Formula  Symmetry  System  Theory  Result
KAg2SbS4  #121  -  HSE06+D3  calculated band gap 1.34 eV
Ti6O2N  P-31m  (0001) surface  r2SCAN  WF 4.13 eV